DFT results

r2SCAN run on InGaN2 (P-4m2) finished: shear modulus = 77 GPa, modulus of elasticity in tension = 200 GPa
r2SCAN run on η-TiNi3 finished: shear modulus = 108 GPa, modulus of elasticity in tension = 277 GPa